DFT results

## MgCd2Hg2Se5 (I-4m2)
MACE-MPA-0 (machine-learned potential) results
stiffness matrix element C44: 20.52 GPa
νH: 0.344
isotropic aggregate VP: 3.144 km/s
aggregate shear-wave velocity VS: 1.532 km/s
Debye temperature from elastic wave velocities: 164.9 K